First-principles data

P_C–Cl_C in 4H-carborundum was studied in DFT-HSE06, where its defect magnetic moment μ in the q = +3 state equals 1 μ_B, its defect magnetic moment μ in the q = +2 state equals 0 μ_B, its defect magnetic moment μ in the q = +1 state equals 1 μ_B, its defect magnetic moment μ in the q = 0 state equals 0 μ_B and its defect magnetic moment μ in the q = -1 state equals 1 μ_B. Within DFT-HSE06, Mg on Al's site next to interstitial Cu in α-Al2O3 (space group R-3c) (remark: Mg_Al–Cu_i can rearrange into a lower defect) is found to have a defect magnetic moment μ in the q = +1 state of 1 μ_B and a defect magnetic moment μ in the q = 0 state of 0 μ_B. Within DFT-HSE06, F_i–In_Hf in monoclinic hafnium(IV) oxide (remark: In_Hf–F_i can rearrange into a lower defect) is found to have a defect magnetic moment μ in the q = -2 state of 0 μ_B. Mg_Hf–La_Zr in ordered Hf0.5Zr0.5O2 (space group Pc, no. 7) (ordered alloy) was studied in DFT-HSE06 (remark: the host may rearrange around La_Zr–Mg_Hf(0)), where its defect magnetic moment μ in the q = 0 state equals 1 μ_B.